Compound	System	Method	Result
GeS	two-dimensional (2D) nanosheet	GGA-PBE	electron affinity 4.35 eV
GeF4	sheet	LDA	me* 0.75 m_e